formula; space group; system; functional; E_surf [J m-2]
CuAl2-type Ta₂Ni; I4/mcm; (101) facet, film 5.7 angstroms in thickness; EAM (force field); 2.3